DFT results

crystal  space group  system  functional  remark  segregation energy per Nb atom from the bulk to the relaxed fracture surface (negative for an embrittler) [eV]  relaxed (W_sep − W_sep,pure)/W_sep,pure [%]
hexagonal Ru  P63/mmc  cleavage fracture on a (0001) plane decorated with Nb_Ru substitutional defects, 3.95 Nb atoms/nm² (1 per 4 primitive surface cells), charge-neutral supercell, cleaved between atomic layers 2.13 Å apart  r2SCAN meta-GGA  this method missed its lab check  -0.20  -2.2